Computed values

Calculations on Ti$_{2}$CuTe$_{4}$ (C2/m, No. 12) with PET-OMat-S (machine-learned potential) yield a formation energy of -0.55 eV/atom.
Calculations on Ga$_{4}$NP$_{2}$As (Pm, No. 6) with DFT (LDA) (remark: doubtful: it includes the strain energy of another functional's geometry) yield a formation energy of -0.30 eV/atom.
With PET-OMat-S (machine-learned potential), we obtain for AgZn2GaSe4 (Pm) a formation energy of -0.54 eV/atom.
Calculations on Sn3C6Si5 (R3m) with PET-MAD-S 1.6 (machine-learned potential) yield a formation energy of 0.78 eV/atom.
Calculations on Al$_{3}$AgAu$_{2}$Ca$_{3}$ (P$\bar{6}$2m, No. 189) with DFT-PBEsol yield a formation energy of -0.54 eV/atom.
With BLYP, we obtain for NbCs$_{2}$O$_{3}$F (I4mm, No. 107) (remark: doubtful: it includes the strain energy of another functional's geometry) a formation energy of -2.56 eV/atom.
With DFT (LDA), we obtain for Pb₃SSeTe (P3m1) (remark: doubtful: it includes the strain energy of another functional's geometry) a formation energy of -0.48 eV/atom.
With DFT-r2SCAN, we obtain for PtMgLiSb (F$\bar{4}$3m, No. 216) a formation energy of -0.66 eV/atom.
Calculations on VNb$_{3}$ (Cmcm, No. 63) with SevenNet-0 (machine-learned potential) yield a formation energy of 0.06 eV/atom.
Calculations on CoCu$_{2}$Pb$_{2}$O$_{2}$S$_{2}$ (I4/mmm, No. 139) with DFT-PBEsol yield a formation energy of -0.57 eV/atom.
With DFT (LDA), we obtain for CaSbO$_{3}$ (C2/m, No. 12) a formation energy of -2.34 eV/atom.
With DFT (LDA), we obtain for WZnSe$_{4}$ (C2/c, No. 15) (remark: doubtful: it includes the strain energy of another functional's geometry) a formation energy of -0.12 eV/atom.